Simulation summary

Formula & Space group & Method & Result \\
\hline
gallium hafnium oxide (GaHf2O4) & Pc & r2SCAN & ρ 9.19 g/cm^3; energy above the convex hull of competing phases 78 meV/atom; cohesive energy Ec 7.03 eV/atom; Fermi-level density of states 0.05 per eV per atom \\
copper cobalt oxide (CuCoO2) & C2/m & r2SCAN+U & ρ 6.46 g/cm^3 \\